Simulation summary

With r2SCAN on HSE06 geometries, we obtain for germanium at the nitrogen position in GaN (gallium nitride) (charge +1, spin 1, about C3v symmetry, nucleus: N with 4 Ga at 1.92 to 1.97 Å, 3.24 Å from the atom with the most spin, mean of 6 alike) a ¹⁴N NQCC of 0.36 MHz and a site spin magnetisation (Voronoi-cell integration) of 0.088 electrons.